First-principles data

* stack of α-In2Se3-type In2S3 (fourfold side up), α-In2Se3-type In2S3 (fourfold side down) and α-In2Se3-type In2S3 (fourfold side up) (bottom to top) in AcBbA BcCaB CbAaC stacking, sites lettered from the bottom, anions in capitals: rev-vdW-DF2 (remark: not checked against measurements; this method probably binds layers somewhat too strongly) binding energy per pair of adjacent layers 16.19 meV Å⁻²